Calculated properties

Compound & System & Method & Remark & Result \\
\hline
aqueous reaction Si(OH)$_{3}$-N(SiH$_{3}$)$_{2}$ + NH$_{2}$O⁻ (Si–N scission, SiN_x cluster model) & 1 M etchant, 3 more waters treated explicitly, associative channel & LC-ωPBE-D3(BJ)/SMD//B3LYP-D4 & this method missed its lab check; ωB97M-V's Si-N barriers are far below those from measured etch rates & Gibbs energy barrier at 25 °C (largest rise from the reactants or any minimum reached first) 80.1 kJ/mol; log10 of the Eyring rate per bond in s⁻¹ (25 °C, 1 mol/L of etchant) -1.2 \\
attack of HF$_{2}$⁻ in water that breaks the Si-Si bond (SiH$_{2}$-SiH$_{2}$) of cyclic SiH$_{2}$(SiH$_{2}$)$_{4}$ (an a-Si cluster model) & 3 additional explicit waters, etchant concentration 1 mol/L, associative mechanism, alternative to the lowest-energy path located & PBE0-D3(BJ)/SMD//B3LYP-D4 & this method missed its lab check; rough, as a constrained structure stands in for a saddle & Gibbs energy barrier at 25 °C (largest rise from the reactants or any minimum reached first) 92.8 kJ/mol \\